Computed values

polar o-phase (Pca21) ZrO₂ (101) film with 8 layers of metal ions and vacuum on both sides, biaxially strained by +3%, positive and negative faces capped with OH⁻ and H⁺ respectively, 1 of each per 39 Å² cell, polar axis [001] by LDA on r²SCAN+rVV10 geometries (remark: not checked against measurements; sensitive to the arrangement of H) -> vacuum level at the polarization's positive face minus that at its negative face 1.36 eV